Calculated properties

Calculations on Y2Sc2InN5 (space group R3m) (-1.5% biaxial strain in the (11-20) plane) with PET-OMat-S (machine-learned potential) yield an energy relative to the unstrained cell of 6.914 meV/atom and a mean in-plane stress, positive in tension of -5.744 GPa. With PET-OMAD-S (machine-learned potential), we obtain for Al1 C1 Nb1 Ti1 (space group P$\bar{6}$m2, No. 187) a shear modulus (Hill average) of 105.2 GPa, a Young's modulus (Hill average) of 254.6 GPa, an elastic constant C11 of 280.8 GPa, an elastic constant C12 of 77.07 GPa, an elastic constant C13 of 81.90 GPa and an elastic constant C33 of 271.9 GPa. Calculations on Ga4 Ni1 (space group I4/mmm, No. 139) with DFT (r2SCAN) yield a formation energy of -0.2 eV/atom. With PET-OMAD-S (machine-learned potential), we obtain for Ge3Si2 (space group R-3m) (+2.4% biaxial strain in the (0001) plane) an energy relative to the unstrained cell of 12.25 meV/atom and a mean in-plane stress, positive in tension of 3.690 GPa. With DFT (PBEsol), we obtain for Bi1 O6 Pb2 V1 (space group P4/mmm, No. 123) (at p = 12 GPa) (remark: not the ground state) a lattice constant a of 4.028 Å, a lattice constant c of 7.941 Å, a density of 9.930 g/cm³, a mean distance to the nearest neighbour of 2.079 Å, a shortest distance from V to its first shell of neighbours of 1.805 Å and a longest distance from V to its first shell of neighbours of 1.805 Å. Calculations on TaWCo6 (space group P-6m2) with DFT (LDA) (remark: without LO-TO splitting) yield a highest zone-center phonon frequency of 320 cm-1. Calculations on F6 Li1 Na5 (space group C2/m, No. 12) (-1.5% strain along [100], no Poisson relaxation) with DFT (PBEsol) yield a mean electron effective mass of 0.58 m_e. With PET-OMAD-S (machine-learned potential), we obtain for Cs2AgInI6 (space group P4/mmm) a volume of 40 Å³/atom. Calculations on Re1 S3 Se1 W1 (space group P3m1, No. 156) with PBE+D3(BJ) yield a density of 8.482 g/cm³, a mean distance to the nearest neighbour of 2.420 Å, a lattice constant a of 3.175 Å, a lattice constant c of 24.45 Å and a mean distance from the W site to its 6 nearest neighbours of 2.439 Å. With GFN1-xTB (tight binding), we obtain for C5 Si4 Ti1 (space group R3m, No. 160) (+1% isotropic strain within the (0001) plane) a hole mass (harmonic mean over directions) of 1.302 m_e, an energy relative to the unstrained cell of 3.090 meV/atom and a mean in-plane stress, positive in tension of 4.304 GPa. Calculations on P1 Ta1 (space group P$\bar{6}$m2, No. 187) (same cell size and shape as MoP) with DFT (PBE) yield a density of states within about 0.2 eV of the Fermi level of 0.154 states/eV per atom and a mean Fermi velocity of 4.518 10⁵ m/s. Calculations on Bi1 Mg1 (space group P$\bar{6}$m2, No. 187) (-2% isotropic strain within the (0001) plane) with DFT (r2SCAN) (remark: doubtful: it relaxed to a cell whose proportions differ from the given one's by over 8%) yield a volume of 27 Å³/atom. Calculations on Eu1 Te1 (space group Fm$\bar{3}$m, No. 225) with DFT (PBE) yield a net magnetic moment of 3.5 μB/atom. With hybrid DFT (HSE06), we obtain for Ge1 N2 O1 Si1 (space group Cm, No. 8) a computed smallest direct gap of 5.496 eV. Calculations on ordered InSe$_{0.75}$S$_{0.25}$ (space group P3m1, No. 156) with PBE+D3(BJ) yield a mean electron effective mass of 0.08 m_e. With DFT (r2SCAN), we obtain for Fe2CoNi (space group P4/mmm) a density of states within about 0.2 eV of the Fermi level of 0.982 states/eV per atom, a spin polarisation near the Fermi level of -71.25 % and a largest spin moment on one atom of 3.079 μB.